Computed values

| crystal | space group | case | method | result |
|---|---|---|---|---|
| AgInGeSe4 | I-4 | electrons | HSE06+SOC | maximum power factor per unit relaxation time (PF/τ) for Seebeck magnitudes ≥ 100 μV/K at 600 K 4.9 ×10¹⁰ W/(m K² s); maximum power factor per unit relaxation time (PF/τ) for Seebeck magnitudes ≥ 100 μV/K at 900 K 9.3 ×10¹⁰ W/(m K² s) |
| SrMgVF6 | P-31c | at T = 300 K | r2SCAN+U | force from third-order IFCs as % of that from second-order IFCs at classical thermal displacements 21; 100 × τ_4ph⁻¹/τ_total⁻¹ for heat-carrying modes 9; percentage of κ_lat carried by phonon coherences 10 |